DFT results

PBE+U run on Ni6PbO8 (nickel lead oxide) (I4/m) finished: maximum atom-resolved spin moment = 1.740 μB
PBE+U run on Cs3Mn2VO8 (cesium manganese vanadium oxide) (P-3m1) finished: maximum atom-resolved spin moment = 2.090 μB
PBE+U run on Ba2InCrO5 (barium indium chromium oxide) (Ima2) finished: maximum atom-resolved spin moment = 2.790 μB
DFT (r2SCAN) run on Ca3NiTa2O9 (calcium nickel tantalum oxide) (P-3m1) finished: maximum atom-resolved spin moment = 1.690 μB
DFT (PBE) run on Hf10CrSb5 (I422) finished: maximum atom-resolved spin moment = 0.280 μB
PBE+U run on RbFeGaF6 (Imma) finished: maximum atom-resolved spin moment = 3.780 μB
DFT (LDA) run on KCr3O8 (C2/m) finished: maximum atom-resolved spin moment = 1.706 μB
hybrid DFT (HSE06) run on MnMoP2 (P-6m2), at 3 GPa finished: maximum atom-resolved spin moment = 2.625 μB